Calculated properties

r²SCAN predicts that MgPt8 in I4/mmm has a lattice constant a of 8.344 Å and a lattice constant c of 3.934 Å.

GGA-PBEsol gives Pb substituting for In in InGaSe2 in Pmn21 (12.5% Pb) a lattice constant a of 3.981 Å, a lattice constant b of 4.385 Å, a lattice constant c of 10.77 Å, a mean distance from the doped site to its 4 nearest neighbours of 2.846 Å and a change in volume per atom of -0.868 %.

r²SCAN gives Bi substituting for Li in LiLa2FeO6 in R-3 (1 in 4) (remark: not the ground state) a lattice constant a of 5.611 Å, a lattice constant c of 13.35 Å, a mean distance from the doped site to its 6 nearest neighbours of 2.067 Å and a change in volume per atom of 8.218 %.

GGA-PBEsol gives Er substituting for In in wolframite-type InVO4 (1 in 4) a lattice constant a of 4.792 Å, a lattice constant b of 5.567 Å, a lattice constant c of 4.977 Å, a mean distance from the doped site to its 6 nearest neighbours of 2.258 Å and a change in volume per atom of 0.625 %.

r²SCAN gives substitutional tungsten on the silicon site (W_{Si}) in CsCl-type ruthenium monosilicide in Pm-3m (1/16 substitution) a lattice constant a of 2.933 Å, a mean distance from the doped site to its 8 nearest neighbours of 2.570 Å and a change in volume per atom of 1.943 %.

r²SCAN gives substitutional rubidium on the cesium site (Rb_{Cs}) (10-fold site) in CsPH in P1 (1/12 substitution) a lattice constant a of 5.520 Å, a lattice constant b of 6.432 Å, a lattice constant c of 6.577 Å, a mean distance from the doped site to its 10 nearest neighbours of 3.431 Å and a change in volume per atom of -1.230 %.

r²SCAN predicts that substitutional tin on the antimony site (Sn_{Sb}) in Ti6CSb in R-3 (1/4 substitution) has a lattice constant a of 8.006 Å, a lattice constant c of 7.032 Å, a mean distance from the doped site to its 12 nearest neighbours of 2.950 Å and a change in volume per atom of 0.172 %.

r²SCAN gives substitutional indium on the niobium site (In_{Nb}) in palmierite-type Ba3Nb2O8 in R-3m (1/4 substitution) a lattice constant a of 5.998 Å, a lattice constant c of 21.90 Å, a mean distance from the doped site to its 4 nearest neighbours of 2.035 Å and a change in volume per atom of 0.378 %.

r²SCAN predicts that LaAl3Si in I4mm has a lattice constant a of 4.257 Å and a lattice constant c of 11.10 Å.

r²SCAN gives Ca substituting for Sc in 2H-ScCuO2 in P63/mmc (1 in 8) a lattice constant a of 3.246 Å, a lattice constant c of 11.37 Å, a mean distance from the doped site to its 6 nearest neighbours of 2.274 Å and a change in volume per atom of 2.048 %.

r²SCAN gives Mg substituting for Y in YHOS in P21/m (1 in 8) a lattice constant a of 5.416 Å, a lattice constant b of 3.862 Å, a lattice constant c of 6.369 Å, a mean distance from the doped site to its 3 nearest neighbours of 2.116 Å and a change in volume per atom of -1.200 %.

r²SCAN predicts that Ba2Ca7 in P-31m has a lattice constant a of 7.036 Å and a lattice constant c of 9.970 Å.